Calculated properties

According to r2SCAN+rVV10, the reaction N-[C2H6ClSi]* + HfCl4 → N-HfCl3* + [C2H6ClSi]Cl at a full inhibitor layer of dichlorodimethylsilane (bound by SiMe2Cl2 + H* → SiC2H6Cl* + HCl; 2.6 per nm²), less one molecule per cell, on amorphous Si3N4 with 4.3 NH2 and 4.3 NH per nm² (1.16 nm² cell) (remark: an unconfirmed saddle; one patch of a glass that a learned potential made; the slab has a lower form) has a Bader atomic charge of the N atom taking part in the reaction, at the transition state of -1.84 e, a Bader atomic charge of the Si atom taking part in the reaction, at the transition state of 2.83 e, a Bader atomic charge of the Hf atom taking part in the reaction, at the transition state of 2.51 e and a Bader atomic charge of the Cl atom taking part in the reaction, at the transition state of -0.67 e.